tetragonal Ir5Pt (P4/mmm, tetragonal) by the Boltzmann equation for a metal (on r2SCAN's electron-phonon coupling, with PBEsol's spin-orbit correction) → electronic mean free path ℓ at T = 300 K from r²SCAN, with any spin–orbit coupling correction included 5.5 nm, r2SCAN electron-phonon resistivity at 300 K, SOC-corrected where applicable 10.11 μΩ cm, ρ(300 K) for 8 nm × 8 nm wire (r2SCAN, SOC-corrected where applicable) 13.1 μΩ cm, electron momentum relaxation time at 300 K (Drude model) 8.4 fs, maximum-to-minimum directional resistivity ratio from r2SCAN with any spin-orbit coupling correction 1.41, phonon-limited resistivity at 300 K along the most conductive direction (r2SCAN, with any spin-orbit correction) 9.13 μΩ cm
orthorhombic ScZr7 (Immm, orthorhombic) by phonons alone in r2SCAN, at 300 K → electronic mean free path ℓ at T = 300 K from r²SCAN, with any spin–orbit coupling correction included 5.2 nm, phonon-limited electrical resistivity at 300 K 60.48 μΩ cm